ordered inverse spinel zinc orthostannate in P4_122, Sc-on-Zn substitution (Sc_Zn), Wyckoff 4a site, 6-fold coordinated by O, mean neighbour distance 2.13 Å by r2SCAN => Bader charge of the Sc atom (defect charge +1) 2.10 e
amorphous Si40C44H60 (SiC:H, [H] = 42 at.%), reaction Si-C + H2S → Si-SH + H-C of one molecule with one Si-C bond, attack at Si in 4-fold C coordination, breaking a typical 1.9 Å bond to C, which has 2 H and 2 Si nearest neighbors and bond angles of 106°, 108° and 109° with that bond by r2SCAN+rVV10 (remark: the glass is a bond-switching model; the highest of 2 saddles) => calculated gap of the cell at Γ (at the transition state) 1.73 eV
[Ce(C2H4NO2)2(OH)(H2O)3] dissolved in water, dodecahedral, doublet, ligand bound by 2 amine N and 2 carboxyl O; ligand, in any protonation state: glycinate by B3LYP-D4/C-PCM with 12 explicit outer waters => mean bond length from Ce to the ligand's carboxyl O 2.517 Å, mean bond length from Ce to the ligand's amine N 2.689 Å, mean bond length from Ce to hydroxide 2.365 Å, mean bond length from Ce to water 2.650 Å, number of hydrogen bonds donated to the outer waters 8, number of hydrogen bonds accepted from the outer waters 8
o-hafnium oxide in Pca2_1, pair made of an O vacancy defect and a Ti-on-Hf substitution (v_O–Ti_Hf), charge -1, spin 1/2, on the O site with 4 Hf at a mean 2.18 Å, about C1 symmetry, nucleus: Ti with 6 O at 1.99 to 2.56 Å, part of the defect and with the most spin by r2SCAN on HSE06 geometries (remark: the electron may be partly the host's own) => net spin on the atom (in its Voronoi cell) 0.871 electrons
self-trapped holes (a peroxide at charge +2) in amorphous In-Ga-Zn oxide (In:Ga:Zn = 1:1:2) by HISS (remark: a learned potential made the glass; not checked against measurements, and a related check on crystals missed) => standard deviation over sites at the top of the valence band of the transition level above valence band (+2/0) 0.15 eV
gaseous CHClBr, name: bromochloromethyl radical by binary-encounter-Bethe (BEB) theory on G0W0 levels//ωB97X-D3(BJ) (remark: not checked against measurements) => total electron-impact ionization cross section at 70 eV 9.98 Å², total electron-impact ionization cross section at 100 eV 9.48 Å², total electron-impact ionization cross section at 200 eV 7.23 Å², total electron-impact ionization cross section at 500 eV 4.11 Å², total electron-impact ionization cross section at 1000 eV 2.45 Å²
cubic diamond (carbon), pair made of substitutional Mg and substitutional Ge (Mg_C–Ge_C), M_tot = 1 μ_B at q = +1, M_tot = 0 μ_B at q = 0 by r2SCAN (remark: it has rearranged away from the named sites; this method missed its lab check) => transition level above valence band (+1/0) 0.21 eV, transition level below conduction band (+1/0) 4.15 eV
hexagonal lanthanum oxide in P-3m1, pair made of a La vacancy defect and a Hf-on-La substitution (v_La–Hf_La), charge +1, spin 1/2, about C1 symmetry, nucleus: O with 1 O at 1.33 Å and 5 La at 2.75 to 2.95 Å, 1.33 Å from the atom with the most spin by HSE06 (remark: a lower, rearranged state exists) => isotropic ¹⁷O hyperfine coupling a -33.7 MHz, axial ¹⁷O hyperfine coupling b (A∥ = a + 2b) -68.7 MHz, net spin on the atom (in its Voronoi cell) 0.388 electrons, net s spin on the atom (in its PAW sphere) 0.006 electrons, net p spin on the atom (in its PAW sphere) 0.318 electrons